DFT results

Formula & Symmetry & Case & Method & Remark & Result \\
\hline
GaN(0001) with 3 Cl per 4 outermost Ga atoms & - & etch step *GaCl + *N + HF(g) + HF(g) → *GaCl-F + *N-H + HF(g), where F is shared with Ga and Ga (HF splitting its H-F bond over GaCl and N, with a second HF as the proton's relay), at a site where one N atom starts bonded to Ga at 1.93, Ga at 1.94, Ga at 1.95, Ga at 1.98 Å, 1.05 nm² cell & HSE06-D3(BJ)//r2SCAN+rVV10 & not checked against measurements; other bonds change too; the polar slab has an unscreened field & E_coads of both molecules before reaction (negative if bound) -0.89 eV; ΔE (separated reactants → separated products, best site) 0.53 eV \\
monoclinic ZrO2 & No. 14 & carbon at an interstitial site, net spin 1 μB at charge +3 and 0 μB at charge +2, in a metastable form at charge +2 & DD-r2SCAN & one charge is never the lowest (negative U); such values missed their lab check & emission FWHM at 0 K for electron capture in charge state +3 0.63 eV \\
zinc-blende SiC & - & tungsten dopant on a silicon site, neutral, 2 unpaired electrons & r2SCAN + T-matrix and Boltzmann transport & this method missed its lab check; leaves out scattering by the defect's spin or reorientation & κ_L at 300 K with 1 × 10¹⁷ defects/cm³ 501 W/(m·K); κ_L at 300 K with 1 × 10¹⁸ defects/cm³ 476 W/(m·K); κ_lat(300 K) at a defect concentration of 1×10¹⁹ cm⁻³ 378 W/(m·K); lattice thermal conductivity κ_L (300 K, 1e20 defects/cm³) 179 W/(m·K) \\
clean monoclinic HfO2(-111) surface & - & N atom (bonded to 2 C and Si, and to Hf of the surface) of intact adsorbed SiH3(NiPr2), coverage 0.76 per nm² & r2SCAN ΔSCF on r2SCAN+rVV10 geometries & its lab check passed, but had no case like this; at best metastable, as a reacted form is lower & N 1s binding energy (referenced to the vacuum level of the adsorbate-free surface, calibrated to one measured line) 403.29 eV \\
C & No. 227 & defect pair of aluminum on a lattice site and beryllium on a lattice site, charge 0, spin 1/2, about Cs symmetry, nucleus: C with 3 C at 1.51 to 1.58 Å, 1 Be at 1.64 Å and 1 Al at 2.17 Å, 4.11 Å from the atom with the most spin & r2SCAN on HSE06 geometries & - & ∫(ρ↑ − ρ↓) dV over the atom's Voronoi cell 0.034 electrons \\
silicon (100) surface (2×1) whose dimers each carry one hydrogen atom and one OH group, with all the groups on the same side of the row & - & Cl atom (in a molecule with no bond to the surface; bonded to 3 F) of intact adsorbed ClF3, coverage 0.85 per nm² & PBEsol ΔSCF on r2SCAN+rVV10 geometries & the surface is metastable, as it has a lower form; at best metastable, as a reacted form is lower; less sure, as electrons probably drifted into a level that the hole pulls down; a charge-transfer final state, so the main line may lie higher; functionals disagree widely & Cl 2p3/2 binding energy (referenced to the vacuum level of the adsorbate-free surface, calibrated to one measured line) 206.90 eV \\
amorphous In-Ga mixed oxide with a molar In-to-Ga ratio of 1:5 & - & Ga atom (bonded to 5 O; 3.38 Å from the defect) at interstitial H (charge -1; as H on metal; nearest metals Ga at 1.6 Å, Ga at 2.1 Å, In at 2.9 Å, Ga at 3.0 Å and Ga at 3.0 Å) & r²SCAN & such values missed their lab check; a learned potential made the glass; usually not the lowest form at this charge & C_Q(⁷¹Ga) -21.6 MHz; asymmetry parameter η of the electric field gradient tensor 0.89 \\
AlN & - & defect pair of a calcium dopant on an aluminum site and a scandium dopant on an aluminum site, charge -1, atom: N with 2 Al at 1.82 Å, 1 Sc at 2.00 Å and 1 Ca at 2.20 Å, 2.0 Å from the defect & r2SCAN ΔSCF & such values missed their lab check & N 1s core-electron binding energy shift (ΔCEBE) relative to the pristine lattice -1.63 eV; N 1s BE shift due to initial-state effects, relative to the perfect lattice -1.38 eV; ΔE_B(N 1s) due to final-state effects (vs. the pristine host) -0.25 eV \\
amorphous Ga-Zn mixed oxide with a molar Ga-to-Zn ratio of 2:1 & - & Ga atom (bonded to 4 O; to 5 O without the defect; 2.37 Å from the defect) at interstitial H (charge +1; as a hydroxyl; nearest metals Ga at 2.3 Å, Ga at 2.4 Å, Ga at 2.6 Å, Zn at 2.6 Å and Zn at 3.0 Å) & LAK on r2SCAN geometries & such values missed their lab check; a learned potential made the glass & C_Q(⁷¹Ga) 13.6 MHz \\
Pca2₁ HfO2 with 6.25% Gd on cation sites and 3.12% F on anion sites & - & stress-free, one quasi-random Hf30Gd2O62F2 cell, uniform polarization reversal with the polar and spacer layers swapping roles & LDA & not checked against measurements & energy offset of the reversed-polarization state from the starting state, without dopant migration 32.8 meV per formula unit; P_sp (half the switching charge along c) 53.1 μC/cm² \\
WC & No. 187 & antimony dopant on a carbon site, rich limits set by the pure elements or spontaneous vacancies, ignoring other compounds & optB86b-vdW on r2SCAN geometries & not checked against measurements & solution energy of Sb under W-rich conditions, relative to bulk Sb 8.19 eV; solution energy of Sb under C-rich conditions, relative to bulk Sb 8.68 eV \\
hydroxylated wurtzite ZnO(10-10), with 3.0 terminal OH, 3.0 bridging OH and 3.0 H2O per nm² & - & C atom (in C9H24HfN3; bonded to 3 H and C; one of 3 alike) of the adsorbed product of the step O-H* + Hf(NEtMe)4 → O-Hf(NEtMe)3* + HNEtMe, coverage 0.75 per nm² & r2SCAN+rVV10 & the product may have lower forms & carbon–hydrogen bond length 1.09 Å; C–C bond length 1.53 Å; Δz above the uppermost heavy atom of the adsorbate-free surface 2.1 Å \\
amorphous In-Ga-Zn oxide (In:Ga:Zn = 3:1:1) & - & O atom (bonded to 2 In and 2 Ga; to 2 In and 1 Ga without the defect; 3.16 Å from the defect) at interstitial H (charge +1; as a hydroxyl; nearest metals Zn at 2.3 Å, In at 2.6 Å, In at 2.6 Å, In at 2.6 Å and In at 3.0 Å) & r²SCAN & such values missed their lab check; a learned potential made the glass; the structure isn't a minimum in HSE06; includes a lasting rearrangement of the glass & ¹⁷O quadrupole coupling constant (C_Q) 4.24 MHz; asymmetry parameter η of the electric field gradient tensor 0.63 \\
amorphous InGaZnO4 of low density (5.53 g/cm³) & - & Ga atom (bonded to 5 O; 2.86 Å from the defect) at interstitial H (charge +1; as a hydroxyl; nearest metals Ga at 2.3 Å, Zn at 2.4 Å, Zn at 2.5 Å, Zn at 2.5 Å and Ga at 2.9 Å) & LAK on r2SCAN geometries & such values missed their lab check; a learned potential made the glass & C_Q(⁷¹Ga) -17.8 MHz \\
combined attack of HF and H3O⁺ on a Si(OH)3-NHBH2 cluster representing SiBN with Si–N bond rupture in aqueous medium & - & 3 further explicit waters, etchant at 1 mol/L, its parts already together, associative path & ωB97M-V/SMD//B3LYP-D4 & this method missed its lab check & relative Gibbs energy of the pre-reactive complex (25 °C, separated reactants as zero) 17.6 kJ/mol \\
the reaction (CH3)2NNH2* → N(CH3)2* + NH2* on Ir(111) precovered with 2.9 PF3 per nm² & - & 1.03 nm² cell & rev-vdW-DF2 & - & transition-state N–N bond length for the bond being broken 1.97 Å; magnitude of the imaginary frequency at the transition state in the rigid-slab approximation 177 cm-1; Q_ads^TS (Bader, net) 0.10 e; change in forward activation energy on including zero-point energy -0.10 eV \\